Q: What does fully quasi-harmonic phonons in HSE06 (with r2SCAN's k-mesh correction) give for orthorhombic MgZnS2 in Pna21, No. 33?
A: The mean linear thermal expansivity at room temperature from fully quasi-harmonic HSE06 phonons is 6.7 ppm/°C.

Task: estimate the fully quasi-harmonic phonons in HSE06 (with r2SCAN's k-mesh correction) result for rhombohedral La3ScO6 in R-3, No. 148.
Answer: mean linear thermal expansivity at room temperature from fully quasi-harmonic HSE06 phonons 8.1 ppm/°C